When Ag$_{4}$Pd$_{2}$Sr$_{3}$ in C2/m, No. 12 is calculated with DFT-r2SCAN, the C$_{44}$ is 18.4 GPa, the C$_{55}$ is 19.2 GPa, the C$_{66}$ is 18.2 GPa, the C$_{15}$ is -10.7 GPa, the C$_{25}$ is -17.2 GPa and the C$_{35}$ is -12.5 GPa.

When Rh$_{9}$LaBa$_{2}$ in R$\bar{3}$m, No. 166 is calculated with DFT-r2SCAN, the C$_{11}$ is 178 GPa, the C$_{12}$ is 104 GPa, the C$_{13}$ is 88.5 GPa, the C$_{33}$ is 200 GPa, the C$_{44}$ is 35.7 GPa and the C$_{14}$ is 14.9 GPa.